compound & space group & system & theory & result \\
\hline
SrMg2Bi2 & P-3m1 & - & DFT-LDA & B$_{0}$ 40 GPa \\
N$_{2}$TiW & P$\bar{6}$m2 & under 4 GPa & DFT (PBEsol) & lowest q = 0 optical phonon frequency ν$_{opt}$ (minus sign if imaginary) 169.3 cm-1 \\